DFT results

Task: estimate the DFT (r2SCAN) result for HfTiIr6 (Fm-3m).
Answer: formation energy -0.82 eV per atom

Task: estimate the DFT (r2SCAN) result for ordered Hf0.5Ti0.5Se2 (C2) (remark: doubtful: it includes the strain energy of another functional's geometry).
Answer: formation energy -1.41 eV per atom

Task: estimate the DFT (PBEsol) result for TaTiSi2 (R-3m).
Answer: formation energy -0.31 eV per atom

Task: estimate the DFT (PBEsol) result for Cr2SnC (R3m).
Answer: formation energy 0.02 eV per atom

Task: estimate the DFT (PBEsol) result for Cu6AgAuZn4 (I4/mmm).
Answer: formation energy -0.07 eV per atom

Task: estimate the hybrid DFT (HSE06) result for CuMoSe4 (P-1) (remark: doubtful: it includes the strain energy of another functional's geometry).
Answer: formation energy -0.15 eV per atom

Q: What does r2SCAN+D3(BJ) give for CaAu2GeS2Se2 (C2)?
A: The formation energy is -0.74 eV per atom.

Q: What does vdW-DF-C09 give for BaRhPb3 (I4mm)?
A: The formation energy is -0.38 eV per atom.